Compound  Space group  System  Theory  Remark  Result
MgCdO₂  R-3m  +1.6% biaxial strain in the (0001) plane  PBEsol  -  lowest optical phonon at the zone centre (negative if imaginary) 153.4 cm⁻¹; mean lattice thermal conductivity at 300 K 6.282 W/(m K); lattice thermal conductivity across the c axis at 300 K 6.471 W/(m K); lattice thermal conductivity along the c axis at 300 K 5.902 W/(m K); mean lattice thermal conductivity at 300 K with a single isotope of each element 6.402 W/(m K)
Ag₃BiSe₄  I-42m  -  HSE06  -  lowest optical phonon at the zone centre (negative if imaginary) 19.65 cm⁻¹
SrNi3Si2  P6/mmm  -  vdW-DF2  -  lowest optical phonon at the zone centre (negative if imaginary) 65.44 cm⁻¹
NbO (niobium(II) oxide)  Pm-3m  -  HSE06  -  lowest optical phonon at the zone centre (negative if imaginary) 141.0 cm⁻¹
Sn₇Si  R3m  +1.5% biaxial strain in the (11-20) plane, other dimensions held  PBEsol  -  lowest optical phonon at the zone centre (negative if imaginary) 29.58 cm⁻¹
RaBi₂O₆  P-31m  -  PET-MAD-S 1.6 (machine-learned potential)  -  lowest optical phonon at the zone centre (negative if imaginary) 83.43 cm⁻¹
SrPbTe₂  R-3m  -  PBEsol  -  lowest optical phonon at the zone centre (negative if imaginary) 55.60 cm⁻¹; mean lattice thermal conductivity at 300 K 1.964 W/(m K); lattice thermal conductivity along the c axis at 300 K 2.014 W/(m K); mean lattice thermal conductivity at 300 K with a single isotope of each element 1.975 W/(m K)
Ca₄Au₄BiSb₃  P-43m  on the lattice of Sr4Au4BiSb3  r²SCAN  -  lowest optical phonon at the zone centre (negative if imaginary) 34.00 cm⁻¹
Na4Zn  I4/mmm  -  r²SCAN  -  lowest optical phonon at the zone centre (negative if imaginary) 50.34 cm⁻¹
AgInTe₂ (silver indium ditelluride)  I-42m  +0.5% biaxial strain in the (110) plane  PBEsol  -  lowest optical phonon at the zone centre (negative if imaginary) 27.89 cm⁻¹
BaFe₂PAs  I4mm  +1.5% uniaxial strain along [100]  PBEsol  -  lowest optical phonon at the zone centre (negative if imaginary) 100.5 cm⁻¹
Ca₅VO₆  C2/m  -2% uniaxial strain along [010]  HSE06  not the ground state  lowest optical phonon at the zone centre (negative if imaginary) 183.8 cm⁻¹
RbNaHgF₆  P312  -  r²SCAN  doubtful: a missing or small moment may come from starting with too little spin, or none  lowest optical phonon at the zone centre (negative if imaginary) -108.1 cm⁻¹
Cs3TeO4F  P-43m  -  PBEsol+D4  -  lowest optical phonon at the zone centre (negative if imaginary) 27.37 cm⁻¹
Li₃N (trilithium nitride)  Pm-3m  -  LDA  -  lowest optical phonon at the zone centre (negative if imaginary) 258.8 cm⁻¹
Ru2Co  P63/mmc  -  PBEsol  -  lowest optical phonon at the zone centre (negative if imaginary) 90.66 cm⁻¹
Rb₄MgP₂  R-3m  -  PBEsol  -  lowest optical phonon at the zone centre (negative if imaginary) 38.03 cm⁻¹
Sr₂NiCu  R3m  -  r²SCAN  -  lowest optical phonon at the zone centre (negative if imaginary) 72.62 cm⁻¹
SrPd₂In  P6₃/mmc  +1% uniaxial strain along [11-20]  PET-OMat-S (machine-learned potential)  -  lowest optical phonon at the zone centre (negative if imaginary) 37.50 cm⁻¹
NiO₂F₂  P-1  on the lattice of PdO2F2  r²SCAN+rVV10  -  lowest optical phonon at the zone centre (negative if imaginary) 114.5 cm⁻¹
CuTlO₂  R-3m  -  PBEsol  -  lowest optical phonon at the zone centre (negative if imaginary) 107.3 cm⁻¹
Hg₂Zn₃S₂Te₃  R3m  +0.5% biaxial strain in the (10-10) plane  PBEsol  -  lowest optical phonon at the zone centre (negative if imaginary) 19.22 cm⁻¹
Cs₂RbAsF₆  Fm-3m  -  SOGGA  -  lowest optical phonon at the zone centre (negative if imaginary) -49.27 cm⁻¹; mean electronic relative permittivity 2.516; long-wavelength refractive index (mean over directions) 1.586; birefringence (extraordinary less ordinary index) 0.000
PbCd₂ZnSe₄  Pm  -1.2% biaxial strain in the (001) plane  SevenNet-0 (machine-learned potential)  -  lowest optical phonon at the zone centre (negative if imaginary) 16.24 cm⁻¹